{"formula": "alpha-quartz silica", "sg": "P3221, no. 154", "case": "tellurium substituting for oxygen (Te_O), total spin moment of 2 μB in the +2 charge state and 1 μB in the +1 charge state, with a metastable structure in the +2 charge state", "xc": "HSE06 hybrid DFT", "remark": "one vibration describes it poorly; such values missed their lab check", "Huang Rhys factor (charge +2, from the geometry of charge +1)": 40, "effective phonon energy (charge +2, along the +2/+1 configuration coordinate) [meV]": 51, "Huang Rhys factor (charge +1, from the geometry of charge +2)": 46, "effective phonon energy (charge +1, along the +2/+1 configuration coordinate) [meV]": 32}
{"formula": "β-silicon nitride", "case": "nitrogen–silicon divacancy (V_N–V_Si), N site, CN = 3 (Si), d_avg = 1.74 Å, M = 0 μB (q = -1), 1 μB (q = -2), metastable at q = -2", "xc": "HISS", "remark": "a lower electronic state was found; one charge is never the lowest (negative U); one vibration describes it poorly; such values missed their lab check", "Huang Rhys factor (charge -1, from the geometry of charge -2)": 30, "effective phonon energy (charge -1, along the -1/-2 configuration coordinate) [meV]": 98, "Huang Rhys factor (charge -2, from the geometry of charge -1)": 100, "effective phonon energy (charge -2, along the -1/-2 configuration coordinate) [meV]": 32}
{"formula": "IGZO (InGaZnO4)", "sg": "P2/m, no. 10", "case": "tin-vacancy pair (Sn_In–V_O), with cation ordering, the In site having 6 O at 2.19 Å on average and the O site 1 Ga + 3 In at 2.15 Å on average, spin moment 0 μB at charge +3 and 1 μB at charge +2, metastable form taken at charge +2", "xc": "HISS", "remark": "one charge is never the lowest (negative U); the pair isn't bound at some charges; one vibration describes it poorly; from an extrapolated curve; such values missed their lab check", "Huang Rhys factor (charge +2, from the geometry of charge +3)": 45}
{"formula": "beta-Ga2O3", "sg": "C2/m", "case": "Te on O's site, on the O site with 4 Ga neighbours at a mean 2.01 Å, net spin 0 μB at charge +6 and 1 μB at charge +5, in a metastable form at charge +5", "xc": "HSE06 hybrid DFT", "remark": "it has rearranged away from the named sites; the same atoms are lower as another defect; one charge is never the lowest (negative U); an unsure charge correction; one vibration describes it poorly; such values missed their lab check", "Huang Rhys factor (charge +6, from the geometry of charge +5)": 37, "effective phonon energy (charge +6, along the +6/+5 configuration coordinate) [meV]": 49, "effective phonon energy (charge +5, along the +6/+5 configuration coordinate) [meV]": 34}
{"formula": "4H-SiC", "sg": "P63mc", "case": "interstitial Co, net spin 2 μB at charge +1 and 1 μB at charge 0, in a metastable form at charge 0", "xc": "r2SCAN meta-GGA", "remark": "one charge is never the lowest (negative U); one vibration describes it poorly; such values missed their lab check", "Huang Rhys factor (charge +1, from the geometry of charge 0)": 35, "effective phonon energy (charge +1, along the +1/0 configuration coordinate) [meV]": 24, "effective phonon energy (charge 0, along the +1/0 configuration coordinate) [meV]": 23, "emission width at 0 K (hole capture at charge 0) [eV]": 0.28}
{"formula": "alpha-Al2O3", "sg": "R-3c", "case": "Se on O's site, net spin 1 μB at charge +3 and 0 μB at charge +2, in a metastable form at charge +3 and +2", "xc": "HISS", "remark": "one charge is never the lowest (negative U); one vibration describes it poorly; such values missed their lab check", "Huang Rhys factor (charge +3, from the geometry of charge +2)": 74, "effective phonon energy (charge +3, along the +3/+2 configuration coordinate) [meV]": 26, "Huang Rhys factor (charge +2, from the geometry of charge +3)": 81, "effective phonon energy (charge +2, along the +3/+2 configuration coordinate) [meV]": 26, "emission width at 0 K (electron capture at charge +3) [eV]": 0.60, "emission width at 0 K (hole capture at charge +2) [eV]": 0.51}
{"formula": "diamond cubic Si", "sg": "Fd-3m", "case": "S on Si's site next to interstitial Cl, net spin 0 μB at charge +1 and 1 μB at charge 0", "xc": "DD-r2SCAN", "remark": "it has rearranged away from the named sites; one vibration describes it poorly; such values missed their lab check", "Huang Rhys factor (charge +1, from the geometry of charge 0)": 20, "effective phonon energy (charge +1, along the +1/0 configuration coordinate) [meV]": 22, "effective phonon energy (charge 0, along the +1/0 configuration coordinate) [meV]": 12, "emission width at 0 K (hole capture at charge 0) [eV]": 0.04}
{"formula": "monoclinic hafnia", "sg": "P21/c, no. 14", "case": "strontium substituting for hafnium (Sr_Hf), total spin moment of 0 μB in the 0 charge state and 1 μB in the -1 charge state, with a metastable structure in the -1 charge state", "xc": "r2SCAN meta-GGA", "remark": "one charge is never the lowest (negative U); one vibration describes it poorly; from an extrapolated curve; such values missed their lab check", "Huang Rhys factor (charge 0, from the geometry of charge -1)": 63}
{"formula": "alpha-gallium nitride", "case": "interstitial rhodium atom (Rh_i), μ_tot(q = +1) = 2 μB, μ_tot(q = 0) = 1 μB", "xc": "HSE06 hybrid DFT", "remark": "one vibration describes it poorly; such values missed their lab check", "Huang Rhys factor (charge +1, from the geometry of charge 0)": 33, "effective phonon energy (charge +1, along the +1/0 configuration coordinate) [meV]": 22, "Huang Rhys factor (charge 0, from the geometry of charge +1)": 87, "effective phonon energy (charge 0, along the +1/0 configuration coordinate) [meV]": 19, "emission width at 0 K (hole capture at charge 0) [eV]": 0.30}
{"formula": "monoclinic zirconium dioxide", "case": "osmium substituting for zirconium (Os_Zr), total spin moment of 0 μB in the -2 charge state and 1 μB in the -3 charge state, with a metastable structure in the -2 charge state", "xc": "HISS", "remark": "a lower electronic state was found; one charge is never the lowest (negative U); one vibration describes it poorly; from an extrapolated curve; such values missed their lab check", "Huang Rhys factor (charge -3, from the geometry of charge -2)": 150}